Computed values

| Compound | Space group | System | Functional | Result |
|---|---|---|---|---|
| Pb6SnO8 | Fm-3m | - | DFT-PBEsol | Voigt–Reuss–Hill shear modulus 40.79 GPa; Young's modulus (Voigt–Reuss–Hill average) 107.0 GPa; second-order elastic constant C11 164.8 GPa; second-order elastic constant C12 59.39 GPa; second-order elastic constant C44 34.33 GPa; isotropic Poisson ratio (VRH) 0.311 |
| cubic SrGeH6 | No. 225 | - | SevenNet-0 (machine-learned potential) | Voigt–Reuss–Hill shear modulus 6.64 GPa; Young's modulus (Voigt–Reuss–Hill average) 17.55 GPa; second-order elastic constant C11 39.13 GPa; second-order elastic constant C12 4.98 GPa; second-order elastic constant C44 3.09 GPa; isotropic Poisson ratio (VRH) 0.321 |
| AgS | C2/c | - | PET-MAD-S 1.6 (machine-learned potential) | Voigt–Reuss–Hill shear modulus 14.14 GPa; Young's modulus (Voigt–Reuss–Hill average) 38.28 GPa; isotropic Poisson ratio (VRH) 0.353; longitudinal wave speed cL in a polycrystal 3.319 km s⁻¹; speed of sound (shear waves, polycrystal) 1.581 km s⁻¹; Debye temperature ΘD from the average sound velocity 193.4 K |
| triclinic SrMg2Ti2O7 | No. 1 | - | SevenNet-0 (machine-learned potential) | Voigt–Reuss–Hill shear modulus 56.17 GPa; Young's modulus (Voigt–Reuss–Hill average) 145.5 GPa; Γ-point frequency of the computational cell's topmost phonon branch 815.6 cm-1; relative energy E_rel (reference: Imm2 ordering) 27.73 meV/atom; isotropic Poisson ratio (VRH) 0.295; longitudinal wave speed cL in a polycrystal 6.856 km s⁻¹ |
| tetragonal Rb2SBr4 | No. 139 | - | DFT-r2SCAN | Voigt–Reuss–Hill shear modulus 6.40 GPa; Young's modulus (Voigt–Reuss–Hill average) 16.06 GPa; second-order elastic constant C11 19.90 GPa; second-order elastic constant C12 5.70 GPa; second-order elastic constant C13 7.01 GPa |
| tetragonal La2Ni2SnSiP2 | No. 99 | - | PET-OMat-S (machine-learned potential) | Voigt–Reuss–Hill shear modulus 38.79 GPa; Young's modulus (Voigt–Reuss–Hill average) 99.97 GPa; second-order elastic constant C11 138.4 GPa; second-order elastic constant C12 64.34 GPa; second-order elastic constant C13 43.90 GPa; second-order elastic constant C33 131.5 GPa |
| cubic caesium hexachloroniobate(V) | No. 216 | - | DFT-PBEsol | Voigt–Reuss–Hill shear modulus 2.07 GPa; Young's modulus (Voigt–Reuss–Hill average) 5.55 GPa; second-order elastic constant C11 7.46 GPa; second-order elastic constant C12 4.82 GPa; second-order elastic constant C44 2.81 GPa |
| monoclinic C3H3IN2O3 | No. 11 | - | r2SCAN+D3(BJ) | Voigt–Reuss–Hill shear modulus 5.41 GPa; Young's modulus (Voigt–Reuss–Hill average) 13.96 GPa; isotropic Poisson ratio (VRH) 0.289 |
| monoclinic Cd3Zn3SeTe5 | No. 10 | - | PET-OMAD-S (machine-learned potential) | Voigt–Reuss–Hill shear modulus 22.75 GPa; Young's modulus (Voigt–Reuss–Hill average) 60.14 GPa; isotropic Poisson ratio (VRH) 0.322; longitudinal wave speed cL in a polycrystal 3.471 km s⁻¹; speed of sound (shear waves, polycrystal) 1.780 km s⁻¹; Debye temperature ΘD from the average sound velocity 205.5 K |
| tetragonal Mg3Hg2S4Se | No. 119 | - | PET-OMat-S (machine-learned potential) | Voigt–Reuss–Hill shear modulus 17.23 GPa; Young's modulus (Voigt–Reuss–Hill average) 46.43 GPa; second-order elastic constant C11 79.29 GPa; second-order elastic constant C12 31.22 GPa; second-order elastic constant C13 43.66 GPa; second-order elastic constant C33 60.23 GPa |
| tetragonal Pd6Si | No. 123 | - | PET-OMat-S (machine-learned potential) | Voigt–Reuss–Hill shear modulus 46.68 GPa; Young's modulus (Voigt–Reuss–Hill average) 127.3 GPa; second-order elastic constant C11 195.8 GPa; second-order elastic constant C12 142.3 GPa; second-order elastic constant C13 129.1 GPa; second-order elastic constant C33 208.2 GPa |
| HT-TiPtGe | - | - | PET-OMat-S (machine-learned potential) | Voigt–Reuss–Hill shear modulus 64.99 GPa; Young's modulus (Voigt–Reuss–Hill average) 172.7 GPa; isotropic Poisson ratio (VRH) 0.329; longitudinal wave speed cL in a polycrystal 4.810 km s⁻¹; speed of sound (shear waves, polycrystal) 2.428 km s⁻¹; Debye temperature ΘD from the average sound velocity 322.7 K |
| monoclinic Pb3Sn2CdTe6 | No. 12 | - | MACE-MPA-0 (machine-learned potential) | Voigt–Reuss–Hill shear modulus 18.47 GPa; Young's modulus (Voigt–Reuss–Hill average) 47.72 GPa; isotropic Poisson ratio (VRH) 0.292; longitudinal wave speed cL in a polycrystal 2.953 km s⁻¹; speed of sound (shear waves, polycrystal) 1.602 km s⁻¹; Debye temperature ΘD from the average sound velocity 165.3 K |
| Ti2TaCu6 | P6/mmm | - | EAM (force field) | Voigt–Reuss–Hill shear modulus 46.73 GPa; Young's modulus (Voigt–Reuss–Hill average) 124.1 GPa; second-order elastic constant C11 203.1 GPa; second-order elastic constant C12 88.13 GPa; second-order elastic constant C13 65.19 GPa; second-order elastic constant C33 237.3 GPa |
| AgHg2InSe4 | Ama2 | - | PET-MAD-S 1.6 (machine-learned potential) | Voigt–Reuss–Hill shear modulus 11.46 GPa; Young's modulus (Voigt–Reuss–Hill average) 31.78 GPa; Γ-point frequency of the computational cell's topmost phonon branch 211.8 cm-1; relative energy E_rel (reference: I-42m ordering) 6.040 meV/atom; isotropic Poisson ratio (VRH) 0.387; longitudinal wave speed cL in a polycrystal 3.032 km s⁻¹ |
| orthorhombic Ga4SnSb2Te | No. 42 | Fmm2 order | PET-MAD-S 1.6 (machine-learned potential) | Voigt–Reuss–Hill shear modulus 25.66 GPa; Young's modulus (Voigt–Reuss–Hill average) 64.09 GPa; Γ-point frequency of the computational cell's topmost phonon branch 239.4 cm-1; relative energy E_rel (reference: I-42m ordering) 9.910 meV/atom; isotropic Poisson ratio (VRH) 0.249; longitudinal wave speed cL in a polycrystal 3.770 km s⁻¹ |